DFT results

Calculations on orthorhombic NiTbSi₂ (Cmcm) with r²SCAN yield a CIELAB lightness of 75, a colour parameter a* of 0.00, a yellowness (b*) of 3 and a chroma (C*ab) of 3.
With r²SCAN, we obtain for monoclinic Sn₂BiAgS₄ (P2/m) a CIELAB lightness of 78, a colour parameter a* of -2, a yellowness (b*) of 5 and a chroma (C*ab) of 6.
With r²SCAN, we obtain for SrAu2Al2 (I4/mmm) a CIELAB lightness of 89, a colour parameter a* of -3, a yellowness (b*) of 7 and a chroma (C*ab) of 8.
With r²SCAN, we obtain for tetragonal IrFe₄ (I4/m) a CIELAB lightness of 79, a colour parameter a* of 1, a yellowness (b*) of 3 and a chroma (C*ab) of 3.
Calculations on rhombohedral Bi₃Se₄ (R-3m) with r2SCAN+rVV10 yield a CIELAB lightness of 78, a colour parameter a* of -3, a yellowness (b*) of -6 and a chroma (C*ab) of 7.
With r²SCAN, we obtain for tetragonal Cd₈Sr₃Ge₄ (I4/mmm) a CIELAB lightness of 76, a colour parameter a* of -1, a yellowness (b*) of -4 and a chroma (C*ab) of 4.
Calculations on Y2RhIrSi4 (Amm2) with r²SCAN yield a CIELAB lightness of 76, a colour parameter a* of -1, a yellowness (b*) of 8 and a chroma (C*ab) of 8.
Calculations on tetragonal FeWV (P4/nmm) with r²SCAN yield a CIELAB lightness of 80, a colour parameter a* of 0.00, a yellowness (b*) of -3 and a chroma (C*ab) of 3.